crystal & space group & system & method & cell spin magnetic moment [μ_B] & maximum spin magnetic moment on a single atom [μ_B] \\
\hline
NaAlSe2 & C2/m & neutral Se-on-Na antisite, 48-atom cell & PBEsol & 1 & 0.334 \\
Ca2NiTe4O10Cl2 & P-1 & neutral Cl vacancy, 38-atom cell & r²SCAN & 3 & 1.640 \\
MnCa$_2$Br$_6$ & - & substitutional S impurity at the Br site (SBr) (next to 2 Ca and 1 Mn) in a sheet, 1/18 substitution & LDA & 14 & 4.788 \\
Ga2AlB5N8 & Pm & neutral B vacancy (site 2 of 5), 32-atom cell & r²SCAN & 1 & 0.434 \\